Computed values

Ag2PO4 (Fddd), S_P, site fraction 1/6 by BEEF-vdW -> mean density of states in a window of roughly ±0.4 eV centred on EF 0.340 states/eV per atom
Mg-Ru-Ni-Ga compound MgRuNiGa (Pmmm), H_i⁰, 32-atom host supercell, chemical potentials taken from the elemental phases by GGA-PBEsol -> formation energy E_f -0.19 eV
HfNi5 (F-43m) by HSE12s (remark: doubtful) -> volume 12.7 Å³ per atom
Hf-Ti-Ta-Pd compound HfTiTaPd (P4mm), W_Ti, site fraction 1/8 by r²SCAN+D3(BJ)-ATM -> mean density of states in a window of roughly ±0.4 eV centred on EF 0.847 states/eV per atom
Ba-In-Bi compound Ba2In3Bi2, (100) thin film, around 12 Å in thickness, indices relative to the ordered structure's axes by r2SCAN meta-GGA -> work function Φ 3.27 eV
Pd-Ag compound Pd2Ag7 (P-31m), Mg_Ag (next to 10 Ag and 2 Pd), site fraction 1/21 by r2SCAN meta-GGA (remark: doubtful) -> mean density of states in a window of roughly ±0.4 eV centred on EF 0.361 states/eV per atom
MgPb2SnS4 (magnesium lead tin sulfide) (P-1), Zn_Mg, site fraction 1/4 by GGA-PBEsol -> energy of substitution 1.89 eV
La-Pt-Ag-Sn compound La2Pt3AgSn4 (P-4m2), Va_Pt⁰ (5-fold site), 30 atoms per supercell by r2SCAN meta-GGA -> mean density of states in a window of roughly ±0.4 eV centred on EF 0.451 states/eV per atom